Crystal	Space group	Functional	Remark	Curie–Weiss temperature [K]
Mg2Mn3VS8	C2/m, No. 12	DFT-r2SCAN	-	-17
WMnAl	I4mm, No. 107	DFT-r2SCAN	With all its spins parallel, the crystal lies 54 meV per spin above this order in r2SCAN, which is far more than in the model. So its spins don't follow the model, and none of these values can be relied on	-114